Calculated properties

Within r²SCAN+rVV10, the band of the Si-O stretch of OH bonded to Hf and Si (one mode per cell) at the reacting site after the step Hf-O-H* + Hf(NMe2)4 → Hf-O-Hf(NMe2)3* + HNMe2 (earlier: HfCl4 binds at O-H and loses Cl as HCl, then H2O replaces the grafted group's Cl with OH, releasing HCl (three times)) on (101) surface of α-cristobalite SiO2 with 4.9 Q³ silanols/nm² (1.6 nm² surface cell) (remark: the product may have lower forms) is found to have a mean length of the stretching bonds of 1.665 Å and a Cartesian force constant between the bond's two atoms (along the bond) of 20.1 eV/Å².